1. BiScTe3 (space group R3m): r2SCAN+rVV10 mass-specific isochoric heat capacity at 298 K 0.191 J/g·K
2. LaMoO4 (space group C2/c, #15), absolute temperature 600 K: r2SCAN+U Λ_median of heat-carrying phonons 5.2 nm, median v_g of heat-carrying phonons 2.9 km/s, median relaxation time of heat-carrying phonons 1.7 ps
3. Ba2FN (space group R-3m, #166), holes in the valence band: HSE06 with spin–orbit coupling thermopower at 600 K for a doping level of 1e+18 cm⁻³ 847 uV/K, thermopower at 600 K for a doping level of 1e+19 cm⁻³ 649 uV/K, thermopower at 600 K for a doping level of 1e+20 cm⁻³ 450 uV/K, thermopower at 600 K for a doping level of 1e+21 cm⁻³ 252 uV/K
4. Ca5Ga2N4 (space group Cmce, #64), absolute temperature 300 K: r2SCAN meta-GGA Λ_median of heat-carrying phonons 46 nm, median v_g of heat-carrying phonons 3.4 km/s, median relaxation time of heat-carrying phonons 11 ps